lutetium-doped Hf₀.₅Zr₀.₅O₂ in the polar Pca2_1 phase, Lu on 6.25% of cation sites with compensating V_O on 1.56% of O sites (stress-free, one quasi-random Hf15Zr15Lu2O63 cell, uniform polarization reversal with oxygen crossing the cation planes, through Pbcm) was studied in DFT (PBEsol) (remark: the same calculation in r2SCAN+rVV10 missed its lab check; real films switch at far lower fields), where its intrinsic coercive field from the path's steepest slope (forward) equals 17.7 MV/cm and its intrinsic coercive field from the path's steepest slope (backward) equals 16.5 MV/cm.